{"formula": "SrAl₂As₂", "sg": "P6₃/mmc", "xc": "r2SCAN+rVV10", "mean atomic volume [Å³/atom]": 24.5}
{"formula": "ScCoC₂", "sg": "Amm2", "xc": "PBEsol, quasi-harmonic to first order", "αL (directional mean, 300 K, PBEsol) [ppm/°C]": 7.5, "mean linear CTE (300–1000 K, PBEsol) [ppm/°C]": 8.9, "mode-averaged Grüneisen parameter at room temperature calculated with the PBEsol functional": 1.30, "thermal pressure coefficient αK_T at room temperature (PBEsol) [MPa/K]": 3.85}
{"formula": "Zr₂VRe₃", "sg": "R3̄m", "case": "wavelength: 633, thickness: 10", "xc": "r2SCAN, from the optical spectrum", "free-carrier plasma energy [eV]": 4.41}
{"formula": "TlAlS₂", "sg": "I4/mcm", "xc": "r2SCAN+rVV10", "net magnetization [μB/atom]": 0.00}
{"formula": "ZrAu2Zn", "sg": "P4/mmm", "xc": "r2SCAN meta-GGA", "formation energy per atom [eV atom⁻¹]": -0.44}
{"formula": "AlSi₂O₄(PO₄)", "sg": "P1", "xc": "HSE06 hybrid DFT", "calculated Eg (direct) [eV]": 7.16}
{"formula": "TaPt₂Cu", "sg": "Pmmn", "xc": "GGA-PBE", "volumetric mass density [g cm⁻³]": 17.40, "E_compound − E_competing phases [meV/atom]": -32, "cohesive energy [eV atom⁻¹]": 6.28, "electronic DOS g(EF) [per eV per atom]": 0.39}
{"formula": "CuHg2Se", "sg": "R-3m", "xc": "r2SCAN+rVV10", "volumetric mass density [g cm⁻³]": 8.86, "E_compound − E_competing phases [meV/atom]": 150, "cohesive energy [eV atom⁻¹]": 2.06, "electronic DOS g(EF) [per eV per atom]": 0.46}
{"formula": "ScSn₄", "sg": "Cmmm", "xc": "r2SCAN meta-GGA", "volumetric mass density [g cm⁻³]": 6.79, "cohesive energy [eV atom⁻¹]": 3.63, "electronic DOS g(EF) [per eV per atom]": 0.464}
{"formula": "SmZn₂Ge₂", "sg": "I4/mmm", "xc": "r2SCAN meta-GGA", "mean atomic volume [Å³/atom]": 19.0}
{"formula": "YGaO3", "sg": "P63/mmc", "xc": "HSE06 hybrid DFT", "calculated energy gap [eV]": 4.38}
{"formula": "Cu3Au-type Zr₃In", "xc": "GGA-PBE", "volumetric mass density [g cm⁻³]": 7.22, "E_compound − E_competing phases [meV/atom]": -60, "cohesive energy [eV atom⁻¹]": 5.48, "electronic DOS g(EF) [per eV per atom]": 0.72}
{"formula": "NaBeSi2P", "sg": "P3m1", "xc": "r2SCAN meta-GGA", "net magnetization [μB/atom]": 0.00}
{"formula": "Li2AgGe", "sg": "R-3m", "xc": "r2SCAN+rVV10, from the Fermi surface", "mean plasma energy ħω_p [eV]": 4.54}
{"formula": "CaLa2Se4", "sg": "I-42d", "xc": "r2SCAN meta-GGA", "ε_elec from r2SCAN": 7.66}
{"formula": "cubic antiperovskite Na₃OCl", "xc": "HSE06+D3", "calculated Eg (direct) [eV]": 3.79, "volumetric mass density [g cm⁻³]": 2.38, "E_compound − E_competing phases [meV/atom]": 19}